First-principles data

ωB97M-V without VV10//ωB97X-D3(BJ) gives gaseous BCl2 (name: boron dichloride) a permanent dipole moment (PDM) of 0.27 D.